1. W2MoSi6(001) surface (Immm, no. 71), d_slab = 4.8 Å: LDA work function 5.21 eV
2. Cs4BiNbBr3Cl9 (Cm, no. 8): PBE (remark: doubtful) mean electron effective mass 4.78 electron masses
3. Bi3SbS6, lead atom occupying a bismuth lattice site (site 2 of 3) in a sheet, 1-in-6 replacement: LDA (remark: doubtful) work function 6.15 eV
4. BAs (P63/mmc, no. 194), 2D sheet, 2 monolayers: rev-vdW-DF2 (remark: doubtful: the gap is so narrow that the bands may be inverted) hole mass (harmonic mean over directions) 0.128 m_e
5. K3AuGe4 (Pmmn, no. 59), neutral gold-site vacancy, relative to the pure elements, supercell of 32 atoms: LDA (remark: doubtful: it includes the strain energy of another functional's geometry) formation energy 1.51 eV
6. YVO4(110) surface (I41/amd, no. 141), d_slab = 7.5 Å: WC surface energy 0.87 J/m²
7. CdCl2-type CoCl2, 2D sheet, 3 monolayers: rVV10 electron affinity 6.08 eV
8. 2H-MoS2 (P63/mmc, no. 194), rhenium atom occupying a molybdenum lattice site, 1-in-8 replacement: PBE+D3(BJ) lattice constant a 3.141 Å, lattice constant c 12.01 Å, mean distance from the doped site to its 6 nearest neighbours 2.389 Å, change in volume per atom -0.890 %
9. GaSe, neutral Se vacancy in a sheet, 36-atom cell, Se-rich: PBE+D3 (remark: doubtful: it includes the strain energy of another functional's geometry) formation energy 2.81 eV
10. wurtzite Si0.5Ge0.5, carbon atom occupying a germanium lattice site, 1-in-24 replacement: MS2 computed widest gap near the Fermi level 0.769 eV, computed gap between filled and empty levels 0.769 eV [expt.: Si0.5Ge0.5 (alloy, amorphous): optical gap 1.43 eV (film, hydrogenated a-Si,Ge:H, about 50 at.% Ge, magnetron sputtered, Tauc plot)]
11. Nb2TaCN2 (I4mm): r²SCAN density of states within about 0.4 eV of the Fermi level 0.380 states/eV per atom
12. C15 HfZn2 (Fd-3m, no. 227), vanadium atom occupying a hafnium lattice site, 1-in-8 replacement: PBEsol (remark: doubtful) substitution energy 0.48 eV
13. Sn3Se2Te (P-3m1), (11-20) surface, 6.5 Å film: r²SCAN work function 4.20 eV
14. ordered Si0.125Ge0.875 (P-43m, no. 215): HSE06 computed band gap 0.87 eV
15. rutile HfO2 (P42/mnm), (001) surface, 4.8 Å film: revPBE electron affinity 1.67 eV [expt.: HfO2 (phase not stated): electron affinity 2.5 eV]
16. ordered Mg0.25Zn0.75S0.5Se0.5(11-20) surface (P3m1, no. 156), d_slab = 9.8 Å: PBEsol electron affinity 3.60 eV
17. ordered NiGe0.5Si0.5, (100)-oriented slab, ca. 9 Å thick, outermost germanium exchanged for tin: PBEsol work function 4.40 eV
18. ordered Sc0.25In0.5Al0.25N (Cmmm, no. 65): PBE (remark: doubtful: the cell's symmetry or starting geometry may have kept it from a lower structure) mean distance to the nearest neighbour 2.201 Å, mean distance from Al to its 6 nearest neighbours 2.236 Å
19. In6WO12 (R-3): WC computed band gap 1.98 eV
20. ThP2 (Pnma, no. 62): PET-OMat-S (machine-learned potential) formation energy -1.11 eV per atom
21. hcp Cu(0001) surface, d_slab = 6.2 Å: PBE work function 4.64 eV [expt.: Cu (Fm-3m): work function 4.7 eV (approximate value, photoelectric)]
22. SrLaI4(001) surface (C2/c, no. 15), d_slab = 9.3 Å: PBEsol (remark: doubtful) work function 2.32 eV
23. ordered Sc0.25In0.25Al0.5N (R3m, no. 160), carbon atom occupying a nitrogen lattice site (next to 3 Al and 3 In), 1-in-16 replacement: r²SCAN (remark: doubtful: the moment doesn't fit the electron count, so bands are partly filled on this k-mesh) net spin moment of the cell 0.837 μB, largest spin moment on one atom 0.212 μB
24. SbBr3 (C2/m, no. 12), 2D sheet, 1L: RPBE+D3 electron affinity 3.77 eV
25. Ga5PAs2Sb2 (Imm2), (100) surface, 8.3 Å film: PBE electron affinity 3.89 eV
26. PbCdI4 (P2/m, no. 10), 2D sheet, 2 monolayers: HSE06 ionization potential 6.65 eV
27. PtSeTe (P3m1, no. 156), neutral tellurium on the platinum site, relative to the pure elements, supercell of 27 atoms: PBEsol (remark: doubtful) formation energy 1.75 eV
28. IrWO5 (Amm2, no. 38), neutral iridium on the tungsten site, calculated in a cell of 28 atoms: PBE mean outward shift of the defect site's first shell of neighbours 0.034 Å, largest shift of a host atom 0.504 Å
29. beta-CuAlO2(100) surface, d_slab = 10.4 Å: PBEsol surface energy 1.02 J/m²
30. ordered Mg0.5Zn0.5Se(11-20) surface (R3m, no. 160), d_slab = 12.2 Å: HSE06+D3(BJ)-ATM electron affinity 3.39 eV
31. GeSi3O8 (Cmmm), Sb substituting for Si (site 1 of 2), 1 in 6: MACE-MPA-0+D3(BJ) (machine-learned potential) substitution energy 5.42 eV
32. Mn3Sn (P63/mmc, no. 194): PBEsol formation energy 0.10 eV per atom